crystal & symmetry & case & method & remark & result \\
\hline
monoclinic Y3PdPtCd4 & Cm, no. 8 & - & DFT-r2SCAN & - & electronic density of states near the Fermi level (within about 0.4 eV) 0.437 states/eV per atom; formation energy referenced to the C2/m phases of Y3Pd2Cd4 and Y3Pt2Cd4 -0.535 meV atom⁻¹ \\
tetragonal AuGeP2 & I-42d, no. 122 & neutral P vacancy defect, relative to the pure elements, supercell of 32 atoms & DFT-HSE06 & doubtful: it includes the strain energy of another functional's geometry & E_form 1.17 eV \\
monoclinic Nb5CrCN5 & Pm, no. 6 & Sb on the Nb site (site 5 of 5), on 1 of 10 sublattice sites & DFT-r2SCAN & not the ground state & substitutional energy 5.97 eV \\
orthorhombic YSc3BiTe3 & Amm2, no. 38 & - & DFT-r2SCAN & - & theoretical density 6.277 g cm⁻³; avg. NN distance r_NN 2.967 Å; lattice parameter a 4.242 Å; unit-cell parameter b 11.98 Å; unit-cell parameter c 8.489 Å; average distance from Sc to its 6 nearest neighbors 2.980 Å \\
zircon ScVO4 & - & W on the Sc site, on 1 of 6 sublattice sites & DFT-HSE06 & doubtful: it includes the strain energy of another functional's geometry & substitutional energy 6.39 eV \\
α-cristobalite GeO2 & - & Sn on the Ge site, on 1 of 8 sublattice sites & r²SCAN+rVV10 & - & substitutional energy 0.98 eV \\
cubic TiNiCuAl & F-43m, no. 216 & - & r²SCAN+rVV10 & - & calculated band-gap energy 0.00 eV \\
tetragonal Mg2Pt6B & P4/mmm, no. 123 & neutral native Pt interstitial, relative to the pure elements, supercell of 36 atoms & DFT-PBEsol & - & E_form 2.42 eV \\
SnSi & P63/mmc & - & DFT-HSE06 & doubtful: it includes the strain energy of another functional's geometry & formation enthalpy 0.11 eV atom⁻¹ \\
tau-MnAl & P4/mmm, no. 123 & Fe on the Al site, on 1 of 16 sublattice sites & r²SCAN+rVV10 & doubtful & total magnetic moment per cell 45.83 μB \\
trigonal Sr3TaGa2O9 & P-3m1, no. 164 & Si on the Ga site, on 1 of 4 sublattice sites & DFT (LDA) & - & electronic density of states near the Fermi level (within about 0.4 eV) 0.308 states/eV per atom \\
orthorhombic InTaO4 & Cmmm, no. 65 & (100)-oriented surface, t_film = 16.9 Å & r²SCAN+D3(BJ)-ATM & - & γ_surf 2.51 J/m2 \\
SrScAgTe3 & P21/m & - & DFT-HSE06 & - & lattice parameter a 8.638 Å; unit-cell parameter b 4.327 Å; unit-cell parameter c 9.893 Å; theoretical density 5.793 g cm⁻³; avg. NN distance r_NN 2.944 Å; β angle of the conventional unit cell 104.9 degrees \\
Sn3Ge2S2Se8 & Cm & - & r²SCAN+D3(BJ) & - & volume 24.4 Å³/atom \\
Fe2Pt5Ge & Pbam & Al substituting for Ge, 1 in 4 & PBEsol+DMFT & - & largest long-lived d-shell local moment in the paramagnetic state 2.818 μB; largest unscreened (instantaneous) d-shell local moment 2.961 μB \\
orthorhombic MgZnSn & Cmc21, no. 36 & Ga on the Zn site, on 1 of 8 sublattice sites & GAM & doubtful: it includes the strain energy of another functional's geometry & substitutional energy -0.15 eV \\
tetragonal HfNbAu & P4/nmm, no. 129 & (100)-oriented surface, t_film = 5.1 Å & SevenNet-0 (machine-learned potential) & - & γ_surf 1.89 J/m2 \\
tetragonal NiAsO4 & I41md, no. 109 & (110)-oriented surface, t_film = 13.2 Å & DFT-r2SCAN & - & calculated band-gap energy 0.15 eV \\
monoclinic NiRh7Pd2 & C2, no. 5 & - & DFT-HSE06 & doubtful: the cell isn't fully relaxed & formation enthalpy -0.03 eV atom⁻¹ \\
VNiGe & P21/m & (100) surface, 10.9 Å film & DFT-HSE06 & - & work function Φ 4.27 eV \\
hexagonal BiSbSi3S9 & P63, no. 173 & - & DFT-r2SCAN & doubtful: the cell and its end members may not have kept one structure & formation energy referenced to the P63/m phases of Bi2Si3S9 and Sb2Si3S9 1.464 meV atom⁻¹ \\
TaMo & I4/mmm & (110) surface, 14.4 Å film & DFT-PBEsol & - & work function Φ 4.13 eV \\
hexagonal NbRuGe & P-6m2, no. 187 & (11-20)-oriented surface, t_film = 6.4 Å & HSE12 & doubtful: it includes the strain energy of another functional's geometry & γ_surf 2.56 J/m2 \\
TiPdP & - & thin (001)-oriented layer, with a thickness of about 11 Å, orientation given in the ordered crystal's own axes & DFT-PBEsol & - & electronic density of states near the Fermi level (within about 0.2 eV) 0.923 states/eV per atom \\